CuAsTe (P-3m1)
functional: r2SCAN+SOC
volume: 25.0 Å³/atom

HfSn3O8 (P-4m2)
functional: DFT-PBEsol
volume: 13.8 Å³/atom

HfZrCr4 (F-43m)
functional: DFT-PBEsol
volume: 14.5 Å³/atom

AlGaTe3 (Cmc21)
functional: r2SCAN+rVV10
volume: 29.3 Å³/atom

K2OsO2Br4 (I4/mmm)
functional: MACE-MPA-0+D3(BJ) (machine-learned potential)
volume: 28.0 Å³/atom

Ga2AlP2As (P-3m1), under 4.5 GPa pressure
functional: optPBE-vdW
volume: 17.2 Å³/atom

Ga2Al2P3Sb (C2), at 1.5 GPa
functional: PET-OMat-S (machine-learned potential)
volume: 22.4 Å³/atom

InAl2P3 (P3m1)
functional: DFT-r2SCAN
volume: 22.1 Å³/atom

CaC4O4 (I41/amd)
functional: SevenNet-0+D3(BJ) (machine-learned potential)
volume: 13.5 Å³/atom

ilmenite-type calcium metaplumbate
functional: r2SCAN+rVV10
volume: 14.3 Å³/atom

BaCdIn3 (I-4m2)
functional: DFT-r2SCAN
volume: 29.4 Å³/atom

molybdenum monocarbide (Cmcm)
functional: DFT-HSE06
volume: 11.0 Å³/atom

ordered MgSe0.5Te0.5 (P3m1)
functional: rMS-RPBEl
volume: 31.0 Å³/atom

LaLu3O6 (R3)
functional: SevenNet-0 (machine-learned potential)
volume: 14.5 Å³/atom

FeSi-type RuGe, (111) biaxial strain, ε = +0.75%
functional: PET-OMat-S (machine-learned potential)
volume: 14.8 Å³/atom

Cs2Li4Br3Cl3 (I222)
functional: PET-OMAD-S (machine-learned potential)
volume: 26.7 Å³/atom